DFT results

Q: What does r2SCAN-D4//ωB97X-D3(BJ) (ωB97X-V for some structures) give for an intermediate of the gas-phase oxidative addition Mo(CO)5 + HBr → MoHBr(CO)5 (singlet, with both the old and the new bonds) (remark: not checked against measurements)?
A: The ΔH_298 with respect to the isolated reactants is -49.0 kJ/mol.

Q: What does ωB97M-V//ωB97X-D3(BJ) give for the post-reaction complex of the abstraction TaBr5 + GeH3 → TaBr4 + GeH3Br in the gas phase (multiplicity = 2) (remark: not checked against measurements; strong spin-orbit coupling is left out)?
A: The ΔH_298 with respect to the isolated reactants is -120.4 kJ/mol.

Q: What does ωB97M-V//ωB97X-D3(BJ) give for the association complex formed by Nb(CH3)2F3 and Al(CH3)3 in the gas phase before they exchange ligands to yield Nb(CH3)3F2 and Al(CH3)2F (spin multiplicity 1) (remark: not checked against measurements)?
A: The ΔH_298 with respect to the isolated reactants is -42.0 kJ/mol.

Task: estimate the r2SCAN-D4//ωB97X-D3(BJ) result for the product complex (PC) for the ligand exchange WCl5(g) + GeH4(g) → WHCl4(g) + GeH3Cl(g) (multiplicity = 2) (remark: not checked against measurements; strong spin-orbit coupling is left out).
Answer: ΔH_298 with respect to the isolated reactants 6.7 kJ/mol

Q: What does ωB97M-V//ωB97X-D3(BJ) give for the reactant complex of the gas-phase ligand exchange Rh(Me-amd)(CO)2 + Zn(C2H5)2 → Rh(C2H5)(CO)2 + Zn(Me-amd)(C2H5) (singlet; Me-amd: N,N'-dimethylacetamidinate) (remark: not checked against measurements)?
A: The ΔH_298 with respect to the isolated reactants is -48.3 kJ/mol.

Q: What does r2SCAN-D4//ωB97X-D3(BJ) give for the reactant complex of the gas-phase protolysis In(CH3O)(CH3)2 + CH3OH → In(CH3O)2(CH3) + CH4 (singlet) (remark: not checked against measurements)?
A: The ΔH_298 with respect to the isolated reactants is -69.5 kJ/mol.

Q: What does r2SCAN-D4//ωB97X-D3(BJ) give for the Zr(N(CH3)2)4·N2H4 reactant complex preceding gas-phase protolysis to Zr(N(CH3)2)3(NH2NH) + HN(CH3)2 (spin multiplicity 1) (remark: not checked against measurements)?
A: The ΔH_298 with respect to the isolated reactants is -50.9 kJ/mol.

Q: What does r2SCAN-D4//ωB97X-D3(BJ) give for the reactant complex of the gas-phase oxidative addition MoHCp(CO)2 + H2O → MoH2Cp(OH)(CO)2 (spin multiplicity 1) (remark: not checked against measurements)?
A: The ΔH_298 with respect to the isolated reactants is -86.2 kJ/mol.